Computed values

V_O + S near the Al₂O₃/In₀.₅Ga₀.₅As(001) interface with cation termination, 0.1 Å into the In0.5Ga0.5As from interface 1, the upper cation-terminated (001) face of In0.5Ga0.5As against Al2O3 by r2SCAN (remark: one site in one model; shallow levels aren't counted; includes a wider rearrangement of the stack) -> charge state stable throughout the band gap of In₀.₅Ga₀.₅As 0.00 e
6-atom Rh cluster adsorbed on Si(111) whose top Si atoms each carry one CH₃, lowest flat-lying form by r²SCAN+rVV10 (remark: an atom lies within the surface; the lowest form lies wholly beneath the top layer; the flat form isn't level) -> min. d(Rh–Rh), intracluster 2.76 angstrom, d_min to surface Si 2.30 angstrom, cluster-projected net spin moment, Hirshfeld scheme 0.0 Bohr magnetons, metal–support adhesion energy of the whole cluster, with the free cluster held in its adsorbed shape (positive if bound) 24.59 eV
the gas-phase ligand exchange WOF4 + Al(C2H5)3 → WO(C2H5)F3 + Al(C2H5)2F by PW6B95-D3(BJ)//ωB97X-D3(BJ) (remark: not checked against measurements) -> enthalpy of the singlet transition state for step 1 of 2 relative to the separated reactants at 298 K -40.5 kJ/mol
diamond (C), Mg_C–N_C complex, charge -1, C3v symmetry, atom: the defect's N, with 3 C and 1 Mg as neighbours by RPBE at r²SCAN's lattice -> Einstein wavenumber ν̃_E in the stiffest direction with the remaining atoms held fixed 930 1/cm
structurally distorted (100)-oriented cubic TaN with a bare surface, surface N atom (bonded to 5 Ta, and to Mo of the adsorbate; 0.6 Å below the adsorbate-free surface's top heavy atom) beside intact adsorbed MoCl5, coverage 0.65 per nm² by r²SCAN+rVV10 (remark: the thin slab distorts; the surface is metastable, as it has a lower form; may be in another magnetic state) -> minimum N–Ta bond length 2.22 angstrom, largest bond length d(N–Ta) 2.27 angstrom, N–Mo bond length to the adsorbate 2.23 angstrom
ordered Hf₀.₅Zr₀.₅O₂ (Pc, No. 7), La_Zr–V_O complex, polar orthorhombic phase, Hf and Zr in alternate (001) planes, charge 0, spin 1/2, on the O site with 1 Hf and 2 Zr at a mean 2.11 Å, about C1 symmetry, nucleus: O with 2 Zr at 2.05 to 2.28 Å and 2 Hf at 2.13 to 2.25 Å, 5.48 Å from the atom with the most spin by r²SCAN on HSE06 geometries -> ¹⁷O CQ -1.10 MHz, Voronoi spin population of the atom 0.011 electrons
B-Nb₂O₅ (C2/c, No. 15), point defect Pt_Nb by DD-RSH-CAM (remark: spin-orbit coupling matters here, and is left out; less sure for a partly filled d or f shell) -> transition level (2+/0) above Ev 1.64 eV, transition level (2+/0) below Ec 3.18 eV, acceptor level (0/1−) above Ev 2.24 eV, acceptor level (0/1−) below Ec 2.57 eV
reactant-complex minimum on the gas-phase potential energy surface for the protolysis MoI₄ + HN(CH₃)₂ → Mo(N(CH₃)₂)I3 + HI, triplet by r²SCAN-D4//ωB97X-D3(BJ) (remark: not checked against measurements) -> enthalpy relative to the separated reactants at 298 K -81.9 kJ/mol
the aqueous oxidation of the Si-H bond of Si(SiH3)(SnH3)(OH)-H (a cluster model of SiGeSn) by peracetic acid, 3 further explicit waters, etchant at 1 mol/L, multistep oxidation by ωB97M-V/C-PCM//B3LYP-D4 (remark: this method missed its lab check; the change with temperature is unreliable) -> log10 of the pseudo-first-order Eyring rate constant per bond in s⁻¹ at 80 °C and 1 mol/L etchant -4.8
a shorted capacitor of wurtzite Zn0.67Mg0.33O (0001) between Cu(111) electrodes, 8 cation planes thick, ordered alloy with zigzag chains of the rarer cation, fcc Cu strained to fit the film, abrupt single-domain model, at the interface that the polarization points toward by r²SCAN+rVV10 (remark: not checked against measurements) -> vertical distance between the outermost film cations and the electrode's surface plane 2.36 angstrom, vertical buckling in the electrode's terminating layer at the interface 0.29 angstrom, net charge of the nearer electrode half by Bader partitioning, normalised to interface area -2.14 e/nm², ⟨q_Bader⟩ of the film's outermost O atoms -1.40 e, max. height of film O above the film's terminating cation layer -0.64 angstrom
P42/nmc-phase Hf₀.₅Zr₀.₅O₂ whose cation sites are 6.25% Ba and whose O sites are 3.12% vacant, the vacancies compensating the dopant, clamped to the polar phase's (111) plane at 0% biaxial strain, in its own lowest orientation, one quasi-random Hf15Zr15Ba2O62 cell by LDA (remark: not checked against measurements; the tetragonal cell is distorted, and is tetragonal only on average) -> mean high-frequency relative permittivity 5.26
the reaction AlHI2* → AlI2* + H* on Al/Cu-terminated η2-CuAl(001) (axes b < c < a) by rev-vdW-DF2 (remark: this method missed its lab check) -> reaction barrier measured from the adsorbed reactant 0.58 eV, Ea,app (from the gas-phase reactant) -1.72 eV
amorphous In-Ga oxide (In:Ga = 1:2), O atom (bonded to 2 In and 2 Ga; 3.76 Å from the defect) at interstitial H (charge +1; as a hydroxyl; nearest metals Ga at 2.3 Å, Ga at 2.4 Å, In at 2.8 Å, Ga at 3.0 Å and Ga at 3.0 Å) by HSE06 on r²SCAN geometries (remark: such values missed their lab check; a learned potential made the glass) -> nuclear quadrupole coupling constant C_Q of ¹⁷O 3.29 MHz
hydroxylated (1̄11) surface of monoclinic HfO₂ with 2.3 terminal and 2.3 bridging OH groups per nm², C atom (in C4H11O3Si; bonded to 2 H, O and C; one of 2 alike) of the adsorbed product of the step O-Si(OEt)3* + H2O → O-Si(OH)(OEt)2* + EtOH (earlier: Si(OEt)4 binds at O-H and loses OEt as EtOH), coverage 0.76 per nm² by r²SCAN ΔSCF on r²SCAN+rVV10 geometries (remark: its lab check passed, but had no case like this; the product may have lower forms) -> EB(C 1s) (adsorbate-free surface E_vac = 0, calibrated to one experimental line) 291.22 eV
amorphous In-Zn mixed oxide with a molar In-to-Zn ratio of 1:5, Zn atom (bonded to 4 O; 3.71 Å from the defect) at an O vacancy with one H 3.5 Å away (charge -1; as H on metal; the missing O was bonded to 1 In and 3 Zn; the metals nearest to the vacant site are In at 1.6 Å, Zn at 1.9 Å, Zn at 2.6 Å, Zn at 2.6 Å and Zn at 3.0 Å) by r2SCAN (remark: not checked against measurements; a learned potential made the glass; metals trap two of the electrons, and in HSE06 such forms are almost never as stable as charge +1; includes a lasting rearrangement of the glass; without the cell's charged background, about 0.2 eV higher per unit of positive charge; with the core hole its sign may differ) -> initial-state Zn 1s binding energy relative to the average for zinc in the defect-free film -0.09 eV, initial-state Zn 1s core-level binding energy shift relative to the same atom in the defect-free structure 0.02 eV
the gas-phase ligand exchange AlH(CH3)2 + GeH4 → AlH2(CH3) + GeH3CH3 by transition-state theory with Eckart tunneling on PBE0-D3(BJ)//ωB97X-D3(BJ) (remark: not checked against measurements) -> decadic logarithm of the reaction rate constant in cm³ per molecule per second at 100 °C in the high-pressure limit -28.3, decadic logarithm of the reaction rate constant in cm³ per molecule per second at 200 °C in the high-pressure limit -25.2, decadic logarithm of the reaction rate constant in cm³ per molecule per second at 300 °C in the high-pressure limit -23.2, decadic logarithm of the reaction rate constant in cm³ per molecule per second at 400 °C in the high-pressure limit -21.7